According to DFT-LDA, Mg₃GeC₂N₆ (C2/m) has an orientationally averaged electronic relative permittivity ε_r,∞ of 4.248 and a direction-averaged n(0) of 2.061.
According to DFT (PBEsol), Fr2CsRbPt2H4 (Amm2) (remark: doubtful) has an orientationally averaged electronic relative permittivity ε_r,∞ of 5.458 and a direction-averaged n(0) of 2.336.
According to DFT-LDA, Li3NbO4 (I4/mmm) (at 6 GPa) (remark: doubtful) has an orientationally averaged electronic relative permittivity ε_r,∞ of 4.980 and a direction-averaged n(0) of 2.232.
According to r2SCAN+D3(BJ)-ATM, BeHgS₂ (beryllium mercury sulfide) (Cm) ((001) in-plane biaxial strain of +0.75%) has an orientationally averaged electronic relative permittivity ε_r,∞ of 6.694 and a direction-averaged n(0) of 2.587.
According to DFT (PBEsol), Rb2As2Cl3F5 (P1) has an orientationally averaged electronic relative permittivity ε_r,∞ of 2.431 and a direction-averaged n(0) of 1.559.
According to r2SCAN meta-GGA, SnHfO₃ (tin hafnium oxide) (R3m) (initial space group R3c) has an orientationally averaged electronic relative permittivity ε_r,∞ of 5.208, a direction-averaged n(0) of 2.282 and a double refraction (n_e − n_o) of -0.089.
According to DFT (PBEsol), BaSrZr₂O₆ (barium strontium zirconium oxide) (P6̄m2) has an orientationally averaged electronic relative permittivity ε_r,∞ of 4.580, a direction-averaged n(0) of 2.140 and a double refraction (n_e − n_o) of -0.004.
At the DFT (PBEsol) level, Ba₄SiGe₃O₁₂ (P1) shows an orientationally averaged electronic relative permittivity ε_r,∞ of 3.274 and a direction-averaged n(0) of 1.809.
At the HLE16 level, Mg₃ZnTe₄ (magnesium zinc telluride) (P4̄3m) shows an orientationally averaged electronic relative permittivity ε_r,∞ of 4.752, a direction-averaged n(0) of 2.180 and a double refraction (n_e − n_o) of 0.000.
According to r2SCAN+D3(BJ)-ATM, Au₂BaSiO₃Se (P1) has an orientationally averaged electronic relative permittivity ε_r,∞ of 5.394 and a direction-averaged n(0) of 2.322.
At the DFT (PBEsol) level, BaGaAlSe4 (P4/nbm) shows an orientationally averaged electronic relative permittivity ε_r,∞ of 5.997, a direction-averaged n(0) of 2.449 and a double refraction (n_e − n_o) of 0.234.
At the r2SCAN+D3(BJ) level, Li₂AlGaI₈ (lithium aluminum gallium iodide) (C2) shows an orientationally averaged electronic relative permittivity ε_r,∞ of 3.338 and a direction-averaged n(0) of 1.827.
At the DFT (PBEsol) level, KYIn₂Cl₆ (potassium yttrium indium chloride) (R3) shows an orientationally averaged electronic relative permittivity ε_r,∞ of 3.390, a direction-averaged n(0) of 1.841 and a double refraction (n_e − n_o) of -0.035.
According to r2SCAN meta-GGA, Na₂CsSbSe₄ (I4̄2m) has an orientationally averaged electronic relative permittivity ε_r,∞ of 4.088 and a direction-averaged n(0) of 2.022.
At the AM05 level, Li₂PbBr₄ (lithium lead bromide) (C2/m) shows an orientationally averaged electronic relative permittivity ε_r,∞ of 3.657 and a direction-averaged n(0) of 1.912.
According to DFT (PBEsol), BeCd₃Te₄ (beryllium cadmium telluride) (I4̄2m) (remark: doubtful) has an orientationally averaged electronic relative permittivity ε_r,∞ of 8.618 and a direction-averaged n(0) of 2.936.
At the r2SCAN+D3(BJ)-ATM level, CsKTe (F-43m) shows an orientationally averaged electronic relative permittivity ε_r,∞ of 3.296, a direction-averaged n(0) of 1.815 and a double refraction (n_e − n_o) of 0.000.
According to AK13, Mg₃ZnS₄ (magnesium zinc sulfide) (I4̄2m) has an orientationally averaged electronic relative permittivity ε_r,∞ of 3.534, a direction-averaged n(0) of 1.880 and a double refraction (n_e − n_o) of 0.001.
At the r2SCAN meta-GGA level, TlRbTeSe₄ (Cm) (remark: doubtful) shows an orientationally averaged electronic relative permittivity ε_r,∞ of 9.073 and a direction-averaged n(0) of 3.012.
At the r2SCAN meta-GGA level, P2Se5 (Fdd2) shows an orientationally averaged electronic relative permittivity ε_r,∞ of 5.147 and a direction-averaged n(0) of 2.269.
According to N12, Li₂BaSrAs₂ (lithium barium strontium arsenide) (P3̄m1) (remark: doubtful) has an orientationally averaged electronic relative permittivity ε_r,∞ of 11.04 and a direction-averaged n(0) of 3.322.
At the EV93 level, CsBeBr2Cl (Cmc21) shows an orientationally averaged electronic relative permittivity ε_r,∞ of 2.656 and a direction-averaged n(0) of 1.630.
At the DFT (PBEsol) level, Rb3K2AgO2Te (P-4m2) shows an orientationally averaged electronic relative permittivity ε_r,∞ of 3.489 and a direction-averaged n(0) of 1.868.
At the DFT (PBEsol) level, CaGeSe2 (Pm) (remark: doubtful) shows an orientationally averaged electronic relative permittivity ε_r,∞ of 14.67 and a direction-averaged n(0) of 3.830.
At the DFT (PBEsol) level, Na₂YScTe₄ (sodium yttrium scandium telluride) (P2/m) (remark: doubtful) shows an orientationally averaged electronic relative permittivity ε_r,∞ of 8.637 and a direction-averaged n(0) of 2.939.
At the DFT (PBEsol) level, Ca2Br7Cl (P1) shows an orientationally averaged electronic relative permittivity ε_r,∞ of 5.277 and a direction-averaged n(0) of 2.297.
According to r2SCAN+D4, CsRbAgCl₇ (cesium rubidium silver chloride) (I4̄m2) (remark: doubtful) has an orientationally averaged electronic relative permittivity ε_r,∞ of 5.197 and a direction-averaged n(0) of 2.280.
According to r2SCAN+D3(BJ), LaYTa₂O₈ (lanthanum yttrium tantalum oxide) (P2) ((001) in-plane biaxial strain of +2.4%) has an orientationally averaged electronic relative permittivity ε_r,∞ of 4.290 and a direction-averaged n(0) of 2.071.
According to DFT-LDA, LiKB₂O₄ (I4̄) has an orientationally averaged electronic relative permittivity ε_r,∞ of 3.038, a direction-averaged n(0) of 1.743 and a double refraction (n_e − n_o) of -0.010.
According to DFT (PBEsol), Al₅PAs₂Sb₂ (Imm2) (remark: doubtful) has an orientationally averaged electronic relative permittivity ε_r,∞ of 10.47, a directionally averaged lattice thermal conductivity κ_L at 300 K of 26.95 W/(m·K), an isotropic average of the lattice thermal conductivity tensor at 300 K in the absence of isotopic disorder of 27.33 W/(m·K) and a direction-averaged n(0) of 3.236.
At the HLE16 level, NaH3N3C3O3Cl (R3m) shows an orientationally averaged electronic relative permittivity ε_r,∞ of 2.086, a direction-averaged n(0) of 1.444 and a double refraction (n_e − n_o) of -0.236.
At the r2SCAN meta-GGA level, SrCa₂PbSe₄ (strontium calcium lead selenide) (P2/m) shows an orientationally averaged electronic relative permittivity ε_r,∞ of 6.199 and a direction-averaged n(0) of 2.490.